When Co(0001) with a single Co adatom is calculated with RPBE, the shortest distance to an Co atom at the most stable adsorption site is 2.28 angstrom, the perpendicular height over the clean surface's highest atom, in the most favorable site is 1.74 angstrom, the atoms-in-molecules (AIM) charge at the lowest-energy site is 0.06 e, the magnitude of the adatom's Hirshfeld magnetic moment (spin only) at the lowest-energy site is 2.17 Bohr magnetons and the relative energy of the hcp site with respect to the fcc site is -0.095 eV.
We ran GGA-PBEsol on a single Cu adatom on a pseudomorphic Co monolayer on Cu(100) (remark: the added element's arrangement is assumed) and found that its shortest distance to an Co atom at the most stable adsorption site is 2.38 angstrom, its perpendicular height over the clean surface's highest atom, in the most favorable site is 1.48 angstrom, its atoms-in-molecules (AIM) charge at the lowest-energy site is -0.09 e and its magnitude of the adatom's Hirshfeld magnetic moment (spin only) at the lowest-energy site is 0.10 Bohr magnetons.